## Be₂MgAs₂ (#164)
BSE on r2SCAN results
X-ray linear dichroism (XLD) at the beryllium K edge: 2.35 Mb
energy of the first Be K-edge peak below the conduction band minimum (BSE): -0.9 eV

## γ-Na2BeF4 (Pnma)
BSE on r2SCAN results
X-ray linear dichroism (XLD) at the beryllium K edge: 4.93 Mb
energy of the first Be K-edge peak below the conduction band minimum (BSE): -0.5 eV

## Be₂Ge₂As₃P (#5)
BSE on r2SCAN results
X-ray linear dichroism (XLD) at the beryllium K edge: 2.50 Mb
energy of the first Be K-edge peak below the conduction band minimum (BSE): -0.7 eV

## BeSO₄ (#82)
BSE on r2SCAN results
X-ray linear dichroism (XLD) at the beryllium K edge: 1.32 Mb
energy of the first Be K-edge peak below the conduction band minimum (BSE): 1.8 eV